## orthorhombic Ga3AlPAs3 (Pmm2)
HSE results
remark: doubtful: it includes the strain energy of another functional's geometry
formation energy from the elements: -0.52 eV per atom

## tetragonal Mg2PbGeBi4 (I-4)
LDA results
remark: doubtful: it includes the strain energy of another functional's geometry
formation energy from the elements: 0.10 eV per atom

## WSi3C4 (Amm2)
r2SCAN+SOC results
formation energy from the elements: 0.12 eV per atom

## monoclinic Zn2VO4 (C2/m)
rMS-RPBEl results
remark: doubtful: it includes the strain energy of another functional's geometry
formation energy from the elements: -1.59 eV per atom